At the DFT (PBEsol) level, tetragonal Cu4KSe3 [P4/mmm] (r2SCAN-optimized geometry) shows a ⟨v_F⟩ of 3.43 ×10⁵ m/s.
According to r2SCAN meta-GGA, interstitial oxygen in amorphous indium zinc oxide (In:Zn = 1:5) (charge 0, as a peroxide ion, with O bonded to In at 2.16 Å, In at 2.21 Å, and O bonded to Zn at 1.97 Å, Zn at 2.00 Å) (remark: a learned potential made the glass) has an O–O bond distance of 1.491 angstrom, a highest local vibrational mode frequency of the defect (harmonic, frozen host) of 856 cm⁻¹ and an average net Bader charge on that O of -0.70 e.
At the B2GP-PLYP-D3(BJ)//ωB97X-D3(BJ) level, gaseous c-C4H6F2 (name: 1,1-difluorocyclobutane) shows a vertical IP of 11.38 eV and an adiabatic IE of 10.14 eV.
At the HSE06 hybrid DFT level, Hf_Al in α-aluminum(III) oxide (zero net charge, N↑ − N↓ = 1) (remark: the force constants are rough) shows a spring constant for stretching between hafnium and the closest oxygen atom of 12.2 eV/Å², a bond-stretching force constant between hafnium and its 2nd closest oxygen atom of 11.1 eV/Å², a Hf–O bond-stretching force constant k (3rd closest O atom) of 10.2 eV/Å², a k_stretch(Hf–O) for the 4th–5th nearest O of 7.9 eV/Å² and a Hf–O stretching force constant for the 6th nearest O atom of 7.7 eV/Å².
According to r2SCAN+rVV10, the band of the Si-O stretch of OH bonded to Hf and Si (mixed with the motion of the slab's own bonds; one mode per cell) at the reacting site after the step O-HfCl3* + H2O → O-HfCl2(OH)* + HCl (earlier: HfCl4 binds at O-H and loses Cl as HCl) on OH-terminated α-cristobalite SiO2(101) with 4.9 single Si-OH groups per nm² (supercell cross-section 1.6 nm²) (remark: not checked against measurements; the product may have lower forms) has an out-of-plane IR intensity per cell of 40 km/mol.
At the r2SCAN-D4/SMD//B3LYP-D4 level, the aqueous cleavage of the Si-O bond of Si(OH)3-OC2H5 (a cluster model of deposited SiO2) by F⁻ (3 further explicit waters, etchant at 1 mol/L, associative path) (remark: this method missed its lab check) shows a Δ‡G at 25 °C (greatest increase from the reactants or any preceding local minimum) of 62.4 kJ/mol and a log10 of the reaction rate per bond in 1/s from the Eyring equation at 25 °C with 1 M etchant of 1.9.
According to PBEsol + Landauer transport, the C54 TiSi2(001) / 2.6 O atoms per nm² / bcc Mo(110) junction (listed from the bottom up, matched at 4:11 surface cells, strained by up to 2%, each crystal's close-packed rows turned from the last one's by 13°, with a the shortest axis and c the longest) (remark: the same calculation in r2SCAN missed its lab check on sharp joins of pure metals; an idealized interface) has an area-specific resistance of 2.09 fΩ m², a ⟨R⟩ for electrons incident from the bottom TiSi2 of 45.5 %, a ⟨R⟩ for electrons impinging from the top Mo lead of 75.7 % and a Landauer conductance divided by cross-sectional area of 0.2894 ×10¹⁵ S/m².
At the HISS level, N on O's site in amorphous In-Ga-Zn oxide (In:Ga:Zn = 1:2:1) (at an O site originally bonded to Ga at 1.85 Å, Zn at 1.94 Å, In at 2.27 Å) (remark: a learned potential made the glass; not checked against measurements, and a related check on crystals missed; a single hole may be bound too weakly; one site in one model) shows a donor ionization energy (1+/0) of 2.24 eV, a trap depth E_c − E_t (0/1-) of 0.77 eV, a trap level E_t − E_v (1+/0) of 1.48 eV and an acceptor ionization energy (0/1-) of 2.95 eV.
According to r2SCAN ΔSCF on r2SCAN+rVV10 geometries, fluorinated m-ZrO2(001) with 7.5 bridging F/nm² (remark: its lab check passed, but had no case like this) has a vacuum-referenced O 1s XPS binding energy of the interior component at a depth of roughly 5 Å (calibrated to a single measured peak) of 536.13 eV.
At the PBE0-D3(BJ)/SMD//B3LYP-D4 level, the aqueous oxidation of the Si-Si bond of SiH2(OH)-SiH2BH3⁻ (a cluster model of boron-doped silicon) by HO2⁻ (3 further explicit waters, etchant at 1 mol/L, multistep oxidation) (remark: this method missed its lab check; continuum solvation is poor at so high a charge) shows a relative Gibbs energy of the pre-reactive complex (25 °C, separated reactants as zero) of -0.6 kJ/mol, a first transition-state free energy referenced to the reactants at infinite separation (silicon–oxygen bond formation, 25 °C) of 36.5 kJ/mol, a ΔG(INT) vs. separated reactants (adduct, 25 °C) of 21.0 kJ/mol, a Gibbs free energy of TS2 (Si–O formation, Si–Si and O–O cleavage, H transfer) relative to the separated reactants at 25 °C of 43.5 kJ/mol and a Gibbs free energy of the product complex relative to the separated reactants at 25 °C of -503.7 kJ/mol.
At the rev-vdW-DF2 level, Mo(NH)(CO)4 adsorbed on Mo/N-terminated β-Mo2N(001) (remark: some starts fell apart, so it may be short-lived) shows a shortest Mo–N bond length between adsorbate and surface of 2.20 angstrom, a nearest-neighbor distance from adsorbate Mo to surface Mo of 2.71 angstrom, a shortest C–Mo bond length between adsorbate and surface of 2.12 angstrom, a shortest O–Mo bond length between adsorbate and surface of 2.17 angstrom, a shortest N–Mo bond length between adsorbate and surface of 2.09 angstrom and a longest Mo-C bond length in the adsorbate of 2.33 angstrom.
At the r2SCAN+rVV10 level, HfO2:Ca (Pca2₁, 6.25% cation-site substitution, 3.12% of O sites vacant for charge balance) (film orientation (111), biaxial strain -2%, alloy model: one Hf30Ca2O62 SQS, domain state: single, tensor axes: 1 = long axis, 3 = P direction from the fluorite reference) (remark: not checked against measurements) shows an elastic constant C11 of 414 GPa, an elastic constant C22 of 388 GPa, an elastic constant C33 of 386 GPa, an elastic constant C23 of 134 GPa, an elastic constant C13 of 139 GPa and an elastic constant C12 of 173 GPa.